DFT results

Compound & Symmetry & System & Functional & N(E) within ~0.4 eV of E$_F$ [states/eV per atom] & Spin polarization P close to the Fermi level [%] & Largest single-site spin moment (m$_{max}$) [μB] \\
\hline
Ir$_3$Cr & Pm$\bar{3}$m & point defect Ru$_{Cr}$, 1 in 8 & r2SCAN & 0.700 & 30.81 & 2.497 \\